DFT results

InAl3N2Sb2 (No. 160)
functional: HSE06
lowest optical phonon at the zone centre (negative if imaginary): 35.70 cm⁻¹

CdZn6Te7 (No. 160)
functional: MACE-MPA-0 (machine-learned potential)
lowest optical phonon at the zone centre (negative if imaginary): 19.66 cm⁻¹